Simulation summary

With r2SCAN, we obtain for the (2-1-12) surface of Zr6CN (P-31c) (ending in C over 2 Zr) a work function φ of 3.65 eV.
Calculations on a (0 1 4)-oriented surface of PtSi$_{3}$P$_{2}$ (No. 1) (terminated by PtSi$_{2.5}$P$_{1.5}$ (out of PtSi$_{3}$P$_{2}$) over PtSi$_{3}$P$_{2}$, from the bulk band edges) with HSE06 yield an electron affinity χ of 4.05 eV.
With r2SCAN, we obtain for a pair made of aluminum at the gallium position and hydrogen in an interstitial position (Al$_{Ga}$–H$_{i}$) in wurtzite GaN (No. 186) a binding energy E$_{b}$ for (Al$_{Ga}$-H$_{i}$) (q = +1) formed from Al$_{Ga}$ (q = 0) + H$_{i}$ (q = +1) (positive means attraction) of 0.02 eV and a binding energy E$_{b}$ for (Al$_{Ga}$-H$_{i}$) (q = -1) formed from Al$_{Ga}$ (q = 0) + H$_{i}$ (q = -1) (positive means attraction) of 0.14 eV.
Calculations on Ta on Mg's site in MgTa2O6 (Pbcn) with r2SCAN with HSE06 band edges (remark: further charges may be stable) yield a ZPL position for hole capture by a center of charge +2 of 4.23 eV, a relaxation energy E$_{rel}$ (hole capture, initial charge +2) of 0.63 eV, an average vibrational quantum for hole capture by a center of charge +2 of 92 meV, a lower-bound estimate of the Huang–Rhys parameter S for hole trapping in charge state +2 of 6.9, a classical activation barrier to radiationless hole capture at a centre of charge +2 of 5.17 eV and a luminescence band maximum for radiative capture of a hole by the defect with charge +2 of 3.61 eV.